Calculated properties

When monoclinic Sc6SbAs3S2 [C2/m] is calculated with r2SCAN meta-GGA, the bare Drude plasma energy is 3.96 eV, the lowest principal unscreened plasma frequency is 3.85 eV, the lowest plasmon energy is 17.74 eV, the solar absorptivity of the opaque material is 60 %, the luminous transmittance of a 10 nm thick film is 43 % and the spectral width of the hyperbolic regime is 0.00 eV.
We ran r2SCAN meta-GGA on cubic V7Ge [Pm-3] and found that its mean net atomic charge of V from Bader analysis is 0.20 e and its mean net atomic charge of Ge from Bader analysis is -1.40 e.
When monoclinic C8H6F8N4O8 [P2_1/c] is calculated with r2SCAN+rVV10, the carbon 2p occupation number per atom is 1.9, the barycentre of the filled part of the C 2p band referenced to the valence band edge Ev is -6.16 eV, the hydrogen 1s occupation number per atom is 0.6, the barycentre of the filled part of the H 1s band referenced to the valence band edge Ev is -5.92 eV, the oxygen 2p occupation number per atom is 4.4 and the barycentre of the filled part of the O 2p band referenced to the valence band edge Ev is -2.81 eV.
When triclinic TiZnSb2O6 [P1] is calculated with r2SCAN shifted to the HSE06 gap, the principal refractive index at 589 nm (51° from a) is 2.18, the index of refraction at 21° to the b-axis for a wavelength of 589 nm is 2.29 and the n(589 nm) at 44° from c is 2.35.
We ran r2SCAN meta-GGA on orthorhombic AuLiRb2H4 [Fddd] and found that its DOS effective mass md* of the conduction band is 0.71 m_0, its effective DOS Nc (T = 300 K) is 1.5e+19 per cm³, its energy separation to the next conduction band is 0.93 eV, its effective hole mass is 2.4 m_0, its hole density-of-states effective mass is 4.1 m_0 and its Nv at 300 K is 2.1e+20 per cm³.
We ran r2SCAN+rVV10 on tetragonal La5PS4 [I4/mmm] and found that its mean La Bader volume is 22.5 Å^3, its mean P Bader volume is 31.0 Å^3 and its mean S Bader volume is 28.4 Å^3.
When Ca3Ag2Al [P4/mmm] is calculated with r2SCAN meta-GGA, the reflectance dip wavelength is 440 nm and the reflectivity at the dip wavelength is 46 %.
When orthorhombic Mn3Zn2O8 [Pmn2_1] is calculated with r2SCAN+U, the zinc 3d occupation number per atom is 9.9, the barycentre of the filled part of the Zn 3d band referenced to the valence band edge Ev is -4.51 eV, the manganese 3d occupation number per atom is 4.8, the barycentre of the filled part of the Mn 3d band referenced to the valence band edge Ev is -4.08 eV, the oxygen 2p occupation number per atom is 5.0 and the barycentre of the filled part of the O 2p band referenced to the valence band edge Ev is -3.23 eV.